Computed values

formula & space group & method & result & experiment \\
\hline
rhombohedral Sr$_2$PbCdCl$_8$ & R$\bar{3}$m, rhombohedral & vdW-DF3-opt2 & density 3.76 g/cm^3 & - \\
CsRuNb2S3 & Pm & r2SCAN+rVV10 & density 5.11 g/cm^3; energy relative to competing phases 139 meV atom⁻¹; cohesive energy per atom 5.38 eV atom⁻¹ & - \\
orthorhombic AgTe & Cmcm, orthorhombic & r2SCAN & density 7.25 g/cm^3; energy relative to competing phases 95 meV atom⁻¹; cohesive energy per atom 2.54 eV atom⁻¹; density of states at the Fermi level 0.48 per eV per atom & AgTe (empressite, Pnma): density = 7.51 g/cm³ (298 K) \\
trigonal ZnCoSe$_2$ & P3m1, trigonal & r2SCAN & density 5.30 g/cm^3; energy relative to competing phases 18 meV atom⁻¹; cohesive energy per atom 3.37 eV atom⁻¹ & - \\
tetragonal RbAlF$_4$ (rubidium tetrafluoroaluminate) & P4/mmm, tetragonal & r2SCAN & density 3.68 g/cm^3; energy relative to competing phases 43 meV atom⁻¹; cohesive energy per atom 4.92 eV atom⁻¹ & - \\
orthorhombic K$_3$NbTe$_2$S$_2$ & Fmm2, orthorhombic & r2SCAN+rVV10 & density 3.24 g/cm^3; energy relative to competing phases 52 meV atom⁻¹; cohesive energy per atom 3.78 eV atom⁻¹ & - \\
monoclinic LiCo(CN$_2$)$_2$ & C2/c, monoclinic & r2SCAN+rVV10 & density 3.28 g/cm^3; energy relative to competing phases 81 meV atom⁻¹; cohesive energy per atom 5.33 eV atom⁻¹ & - \\
cubic Pt$_2$MnAl & Fm$\bar{3}$m, cubic & r2SCAN & density 13.37 g/cm^3; energy relative to competing phases 75 meV atom⁻¹; cohesive energy per atom 5.41 eV atom⁻¹; density of states at the Fermi level 0.33 per eV per atom & - \\
trigonal NaCa$_2$Co$_3$O$_9$ & P$\bar{3}$c1, trigonal & r2SCAN & density 4.66 g/cm^3; energy relative to competing phases 148 meV atom⁻¹; cohesive energy per atom 4.64 eV atom⁻¹; density of states at the Fermi level 0.53 per eV per atom & - \\
orthorhombic Ba$_2$CoO$_3$I & Pmc2$_1$, orthorhombic & r2SCAN+U+rVV10 & density 5.55 g/cm^3; energy relative to competing phases 31 meV atom⁻¹ & - \\
cubic YCoTe & F$\bar{4}$3m, cubic & r2SCAN+rVV10 & density 7.52 g/cm^3; energy relative to competing phases 323 meV atom⁻¹; cohesive energy per atom 4.68 eV atom⁻¹ & - \\
Ba2NbRhSe6 & P-3m1 & r2SCAN & density 5.94 g/cm^3; energy relative to competing phases 39 meV atom⁻¹; cohesive energy per atom 4.51 eV atom⁻¹ & - \\
szmikite (MnSO$_4$·H$_2$O) & - & r2SCAN+U+rVV10 & density 2.99 g/cm^3; energy relative to competing phases -20 meV atom⁻¹ & density = 2.95 g/cm³ (szmikite) \\
rhombohedral PbNiF$_6$ & R$\bar{3}$, rhombohedral & r2SCAN+U & density 5.88 g/cm^3; energy relative to competing phases -38 meV atom⁻¹ & - \\
tetragonal LiFe$_6$PdN$_2$ & P4/mmm, tetragonal & r2SCAN & density 7.15 g/cm^3; energy relative to competing phases 33 meV atom⁻¹; cohesive energy per atom 4.50 eV atom⁻¹; density of states at the Fermi level 0.45 per eV per atom & - \\
triclinic Tl$_3$ReO$_2$(CN)$_4$ & P$\bar{1}$, triclinic & r2SCAN & density 5.47 g/cm^3; energy relative to competing phases 216 meV atom⁻¹; cohesive energy per atom 5.08 eV atom⁻¹ & - \\
trigonal YTi$_2$C$_2$ & P$\bar{3}$m1, trigonal & r2SCAN & density 4.78 g/cm^3; energy relative to competing phases 254 meV atom⁻¹; cohesive energy per atom 6.30 eV atom⁻¹; density of states at the Fermi level 0.34 per eV per atom & - \\
Li4CeTl3 & Im-3m & PBE & density 7.18 g/cm^3; energy relative to competing phases 156 meV atom⁻¹; cohesive energy per atom 2.20 eV atom⁻¹; density of states at the Fermi level 0.78 per eV per atom & - \\
MnCl3 & C2/c & r2SCAN+U+rVV10 & density 3.11 g/cm^3; density of states at the Fermi level 0.161 per eV per atom & - \\
orthorhombic LuFeCo & Imma, orthorhombic & r2SCAN & density 10.52 g/cm^3; energy relative to competing phases -24 meV atom⁻¹; cohesive energy per atom 4.76 eV atom⁻¹; density of states at the Fermi level 0.49 per eV per atom & - \\
defect chalcopyrite zinc indium selenide & - & r2SCAN+rVV10 & density 5.41 g/cm^3; energy relative to competing phases -19 meV atom⁻¹; cohesive energy per atom 3.28 eV atom⁻¹ & density = 5.44 g/cm³ (defect chalcopyrite) \\
hexagonal TlLuSe$_2$ & P6$_3$/mmc, hexagonal & vdW-DF-cx & density 8.25 g/cm^3; energy relative to competing phases -69 meV atom⁻¹ & - \\
TiCoH4 & P4/nmm & r2SCAN & density 4.88 g/cm^3; energy relative to competing phases 80 meV atom⁻¹; cohesive energy per atom 3.32 eV atom⁻¹; density of states at the Fermi level 0.09 per eV per atom & - \\
tetragonal Sr$_2$RhTaO$_6$ & I4/m, tetragonal & r2SCAN & density 7.37 g/cm^3; energy relative to competing phases -40 meV atom⁻¹; cohesive energy per atom 6.15 eV atom⁻¹ & - \\